First-principles data

* Mg3Ag4Al [R-3m, #166], neutral vacant Ag site (next to 6 Ag, 1 Al and 7 Mg), calculated in a cell of 32 atoms: DFT (r2SCAN) density of states within about 0.4 eV of the Fermi energy 0.267 states/eV per atom
* Co4Zn [I4/m, #87], (101)-oriented surface, d_slab = 8.9 Å: DFT (r2SCAN) density of states within about 0.2 eV of the Fermi energy 0.781 states/eV per atom, spin polarization ratio near the Fermi energy -57.61 %, largest local magnetic moment (spin contribution) 2.018 Bohr magnetons
* SrS2O6 (strontium dithionate) [R3, #146], nanosheet, 2 layers thick: HSE06+D3 ionization potential (IP) 9.08 eV
* Zr2Ti2VC5 [R-3m, #166], Si-for-C substitution (next to 3 Ti and 3 Zr), 1/20 substitution: SOGGA density of states within about 0.4 eV of the Fermi energy 0.286 states/eV per atom